First-principles data

At the HSEsol level, AuAg2Sn2Sb (R-3m) shows a density of states within about 0.2 eV of the Fermi level of 0.404 states/eV per atom.